Computed values

compound	space group	system	method	remark	surface energy σ [J m⁻²]	experiment
WMo<sub>2</sub>	Fmmm	(001) face, 13.5 Å thick film	PET-OMAD-S (machine-learned potential)	-	3.00	-
ZrTiN	Cmmm	(010) face, 7.7 Å thick film	PBE	-	2.39	-
wurtzite boron phosphide	-	(10-10) face, 8.3 Å thick film	MACE-MPA-0 (machine-learned potential)	-	1.45	-
TiNbN<sub>2</sub>	I4<sub>1</sub>/amd	(001) face, 6.5 Å thick film	PET-OMAD-S (machine-learned potential)	-	1.09	-
Co<sub>3</sub>Fe	Pm-3m	(111) face, 4.0 Å thick film	EAM (force field)	-	1.82	-
ordered Ge<sub>0.5</sub>Si<sub>0.5</sub>O<sub>2</sub>	P2<sub>1</sub>/c	(001) face, 7.0 Å thick film	PBE	doubtful: it includes the strain energy of another functional's geometry	1.41	-
rock-salt titanium carbide	Fm-3m	(001) face, 6.4 Å thick film	LDA	doubtful: it includes the strain energy of another functional's geometry	2.13	TiC (Fm-3m): mean surface energy = 1.19 J/m² (polycrystal)
FePtNi	P3m1	(11-20) face, 5.3 Å thick film	PBEsol	-	2.34	-